Computed values

r2SCAN+rVV10 with HSE06 band edges predicts that a Re(10-11)/Lu2SiO5(20-1) Schottky contact (remark: this method failed a lab check: a barrier's change between two metals on one substrate) has a φ_Bn of 2.48 eV and a φ_Bp of 4.04 eV.
r2SCAN+rVV10 with HSE06 band edges predicts that an Ag(111)/RbSmO2(10-14) Schottky contact, fit 2 (remark: this method failed a lab check: a barrier's change between two metals on one substrate; 4f levels left out) has a φ_Bn of 2.38 eV and a φ_Bp of 2.51 eV.
r2SCAN+rVV10 with HSE06 band edges predicts that a LaCu2(10-11)/tetragonal BaTiO3(110) Schottky contact (remark: this method failed a lab check: a barrier's change between two metals on one substrate) has a φ_Bn of 0.0515 eV and a φ_Bp of 3.23 eV.
r2SCAN+rVV10 with HSE06 band edges predicts that a TiN(001)/polar orthorhombic hafnia-structured ZrO2(110) stack has a φ_Bn of 1.58 eV. Experimentally, TiN on ZrO2 has a Schottky barrier for electrons of 2 eV (film, in ZrO2/SrO/ZrO2 capacitor stack, approximate, internal photoemission).